Crystal; Symmetry; System; Method; Calculated band gap [eV]
ordered Hf0.25Zr0.75O2; Amm2, #38; -3% (001) biaxial strain, out-of-plane dimension fixed; GGA-PBEsol; 4.14